DFT results

Li₄CuNBrCl in Imm2, under biaxial strain of -1% in the (010) plane; DSH; theoretical smallest direct gap 3.772 eV
Mg₂CdZnTe₄ in P4̄2m; r²SCAN; volume 32.8 Å³/atom
NiSi₂P₃ in Imm2; GGA-PBEsol; volume 17.0 Å³/atom
Ca₂CdZnSe₂S₂ in C2; r2SCAN+D3(BJ)-ATM; volume 27.7 Å³/atom
ScPt₂Zn₃ in P6/mmm, under biaxial strain of -0.5% in the (0001) plane; PET-MAD-S 1.6 (machine-learned potential); energy relative to the unstrained cell 0.497 meV/atom; mean in-plane stress, positive in tension -0.990 GPa
MgLu2O4 in Imma; HSE; theoretical band gap 5.24 eV
Mg₆HgSe₃Te₄ in R3m; HSE; theoretical smallest direct gap 1.584 eV; hole mass (harmonic mean over directions) 0.306 m_e
LaZnSi in P6̄m2, under biaxial strain of +3% in the (0001) plane; PET-OMAD-S (machine-learned potential); energy relative to the unstrained cell 15.01 meV/atom; mean in-plane stress, positive in tension 4.131 GPa